Calculated properties

Formula & System & Method & Remark & Result \\
\hline
substrate-free Hf$_{0.5}$Zr$_{0.5}$O$_{2}$ film 6 cation layers thick, cut parallel to the (010) plane of the antipolar Pbca crystal & indices defined for lattice constants 10.0, 5.2, 5.1 Å, hafnium and zirconium occupying alternate planes, double-sided adsorption with 2 HF per side in a 51 Å² cell & one-shot HSE06 on r2SCAN+rVV10 orbitals and geometries & not checked against measurements; the bare film is only metastable & energy of adsorption on the initially bare film, per HF (negative when energetically favoured) -2.468 eV \\
freestanding (010)-oriented ZrO$_{2}$ thin film 4 cation layers thick, cut from the ferroelectric orthorhombic Pca2_1 phase & polar axis along c, 2 H$_{2}$O adsorbed on each surface per 27 Å² cell & LDA on r2SCAN+rVV10 geometries & the same calculation in r2SCAN+rVV10 missed its lab check; the bare film is only metastable; it may have no barrier to the lower form; only metastable & energy of adsorption on the initially bare film, per H$_{2}$O (negative when energetically favoured) -1.980 eV \\